DFT results

ordered W₀.₅Mo₀.₅SSe, N incorporated on the S sublattice (next to 2 Mo and 1 W) in a sheet, substitution level 1/12 by r²SCAN+rVV10 -> net spin magnetic moment per cell 1 Bohr magnetons, largest single-site spin moment (m_max) 0.243 Bohr magnetons
Ag₂InNiF₈ (space group P2/m), neutral antisite In on the Ag sublattice, 24-atom supercell by HSE06 -> net spin magnetic moment per cell 4 Bohr magnetons, largest single-site spin moment (m_max) 1.812 Bohr magnetons